According to r2SCAN+rVV10, I$_{2}$La$_{2}$Te in R$\bar{3}$m has an iodine electric field gradient (V$_{zz}$) of -0.73 ×10²¹ V/m², an EFG asymmetry parameter η at the I site of 0.00, a size of the I NMR quadrupolar coupling C$_{Q}$ of 12.2 MHz and a highest nuclear quadrupole resonance frequency of iodine of 3.66 MHz.
At the DFT-r2SCAN level, KSbO2 in C2/c shows a hole band mass in a direction inclined at 9° to [001] of 0.87 m_e, a m$_{h}$* along b of 6.9 m_e and a m$_{h}$ at 9° to the (100) plane normal of 10 m_e.